[LDA] Rh1 S4 Sb3 Se4 (C2/m, monoclinic): density of states within about 0.4 eV of the Fermi energy = 0.397 states/eV per atom
[PBEsol] Fe9 Ti1 V1 W1 (R3m, rhombohedral): density of states within about 0.4 eV of the Fermi energy = 1.399 states/eV per atom, degree of spin polarisation around EF = -18.08 %, largest on-site spin moment = 0.971 μ_B
[WC] Fe1 Zn6 (Fm-3m, cubic): density of states within about 0.4 eV of the Fermi energy = 0.340 states/eV per atom, degree of spin polarisation around EF = 12.71 %, largest on-site spin moment = 1.258 μ_B
[r2SCAN] ordered Hf0.625Ti0.375C (C2/m, monoclinic): density of states within about 0.4 eV of the Fermi energy = 0.214 states/eV per atom
[TM] Ga2 Li1 Rh1 (Fm-3m, cubic): density of states within about 0.4 eV of the Fermi energy = 0.363 states/eV per atom
[r2SCAN] Co4 Cu9 Ru1 (P-6m2, hexagonal), Au substituting for Cu (site 3 of 5), dopant: Au, 3.7%: density of states within about 0.4 eV of the Fermi energy = 0.590 states/eV per atom, degree of spin polarisation around EF = -34.28 %, M_tot per cell = 24.03 μ_B, largest on-site spin moment = 1.959 μ_B
[HSE06] Cu2 Mg1 Y1 (Fm-3m, cubic), Sc substituting for Y, 1 in every 8 substituted: density of states within about 0.4 eV of the Fermi energy = 0.589 states/eV per atom
[r2SCAN+D3(BJ)-ATM] Ti3CuAl2 (P2/m), neutral Al-on-Cu antisite, 24-atom cell: density of states within about 0.4 eV of the Fermi energy = 0.853 states/eV per atom
[r2SCAN] Au2 Sn3 (R-3c, rhombohedral), Pt substituting for Au, 1 in every 12 substituted: density of states within about 0.4 eV of the Fermi energy = 0.422 states/eV per atom
[HISS] B2 C1 Lu1 (Pbam, orthorhombic), Ge substituting for C, 1 in every 8 substituted: density of states within about 0.4 eV of the Fermi energy = 0.141 states/eV per atom
[r2SCAN+SOC] Cr3 Ir1 V4 (P4/mmm, tetragonal), Hf substituting for vanadium, 1 in every 16 substituted: density of states within about 0.4 eV of the Fermi energy = 0.593 states/eV per atom
[PBEsol] Cu1 O1 S2 Sr2 (Immm, orthorhombic): density of states within about 0.4 eV of the Fermi energy = 0.207 states/eV per atom
[AM05] In5 N3 P2 (Cm, monoclinic): density of states within about 0.4 eV of the Fermi energy = 0.086 states/eV per atom
[HSE06] La1 Rh3 (C2/m, monoclinic): density of states within about 0.4 eV of the Fermi energy = 0.653 states/eV per atom
[LDA] Ag3 Al4 Sr2 Zn1 (P-4m2, tetragonal): density of states within about 0.4 eV of the Fermi energy = 0.471 states/eV per atom
[r2SCAN] As1 B1 Ga2 In3 Sb5 (Pmm2, orthorhombic): density of states within about 0.4 eV of the Fermi energy = 0.056 states/eV per atom, energy of mixing ΔE_mix (reference states: Ga2B4AsSb5 and Ga2In4AsSb5, both in space group Pmm2) = 64.73 meV atom⁻¹